Calculated properties

Calculations on La4Pt2Au3 in P-3m1 with r2SCAN yield an electric field gradient V<sub>zz</sub> at Pt of -12.1 ×10²¹ V/m² and a Pt-site field-gradient asymmetry parameter of 0.00. Calculations on CaIrTeO<sub>6</sub> in P-31c with r2SCAN yield an electric field gradient V<sub>zz</sub> at Ir of -29.5 ×10²¹ V/m² and an Ir-site field-gradient asymmetry parameter of 0.17. Calculations on Sr<sub>3</sub>Au<sub>2</sub>Ge<sub>4</sub> in C2/m with r2SCAN yield an electric field gradient V<sub>zz</sub> at Au of 30.6 ×10²¹ V/m², an Au-site field-gradient asymmetry parameter of 0.01, an Au quadrupolar coupling constant C<sub>Q</sub> (absolute value) of 404 MHz and a highest nuclear quadrupole resonance frequency of gold of 202 MHz. With r2SCAN, we obtain for Pd<sub>3</sub>Pt<sub>2</sub>Sb<sub>2</sub> in C2/m an electric field gradient V<sub>zz</sub> at Pt of 7.81 ×10²¹ V/m² and a Pt-site field-gradient asymmetry parameter of 0.41. With r2SCAN+rVV10, we obtain for Tl<sub>2</sub>OsCl<sub>4</sub>F<sub>2</sub> in C2/m an electric field gradient V<sub>zz</sub> at Os of 22.4 ×10²¹ V/m², an Os-site field-gradient asymmetry parameter of 0.02, an Os quadrupolar coupling constant C<sub>Q</sub> (absolute value) of 467 MHz and a highest nuclear quadrupole resonance frequency of osmium of 233 MHz. Calculations on YIrO5 in C2/c with r2SCAN yield an electric field gradient V<sub>zz</sub> at Ir of -17.6 ×10²¹ V/m², an Ir-site field-gradient asymmetry parameter of 0.13, an Ir quadrupolar coupling constant C<sub>Q</sub> (absolute value) of 348 MHz and a highest nuclear quadrupole resonance frequency of iridium of 175 MHz. Calculations on Sr2CaPt in Pnma with r2SCAN yield an electric field gradient V<sub>zz</sub> at Pt of 9.42 ×10²¹ V/m² and a Pt-site field-gradient asymmetry parameter of 0.95. Calculations on TiPd2CuAu in P21/m with r2SCAN yield an electric field gradient V<sub>zz</sub> at Au of 6.32 ×10²¹ V/m², an Au-site field-gradient asymmetry parameter of 0.69, an Au quadrupolar coupling constant C<sub>Q</sub> (absolute value) of 83.5 MHz and a highest nuclear quadrupole resonance frequency of gold of 45.0 MHz. Calculations on RhPtAu<sub>2</sub> in P4mm with r2SCAN yield an electric field gradient V<sub>zz</sub> at Pt of -2.39 ×10²¹ V/m² and a Pt-site field-gradient asymmetry parameter of 0.00. Calculations on La<sub>2</sub>Ir<sub>2</sub>Pt<sub>2</sub>P<sub>3</sub> in I-4m2 with r2SCAN yield an electric field gradient V<sub>zz</sub> at Ir of -12.8 ×10²¹ V/m² and an Ir-site field-gradient asymmetry parameter of 0.20. Calculations on Au<sub>2</sub>InGaO<sub>6</sub> in C2/c with r2SCAN yield an electric field gradient V<sub>zz</sub> at Au of 9.35 ×10²¹ V/m², an Au-site field-gradient asymmetry parameter of 0.52, an Au quadrupolar coupling constant C<sub>Q</sub> (absolute value) of 124 MHz and a highest nuclear quadrupole resonance frequency of gold of 64.6 MHz. Calculations on PtGa<sub>2</sub>Al<sub>8</sub> in C2/m with r2SCAN yield an electric field gradient V<sub>zz</sub> at Pt of 5.18 ×10²¹ V/m² and a Pt-site field-gradient asymmetry parameter of 0.19.